Computed values

Within LDA+SOC, SiPd2 (space group I4/mmm) (remark: doubtful) is found to have a ⟨vF⟩ of 7.602 10⁵ m/s.
Within r²SCAN+SOC, ZnPtSr2 (space group R3m) (remark: doubtful) is found to have a ⟨vF⟩ of 4.611 10⁵ m/s.
Within WC, AgCu3 (space group Pmm2) (remark: doubtful) is found to have a ⟨vF⟩ of 9.639 10⁵ m/s.
NiTa (space group Pm-3m) (at the lattice parameters of TaCu) was studied in DFT-PBEsol (remark: doubtful), where its ⟨vF⟩ equals 3.288 10⁵ m/s.
Within DFT-PBEsol, Si2BGe (space group C2/m) is found to have a ⟨vF⟩ of 8.322 10⁵ m/s.
Rh2CuAl (space group P2/m) (on the lattice of Ni2CuAl) was studied in OFR2 (remark: doubtful), where its ⟨vF⟩ equals 4.934 10⁵ m/s.
3R-niobium disulfide was studied in TASK, where its ⟨vF⟩ equals 2.243 10⁵ m/s.
Within DFT (LDA), L12 AgPt3 (space group Pm-3m) is found to have a ⟨vF⟩ of 4.201 10⁵ m/s.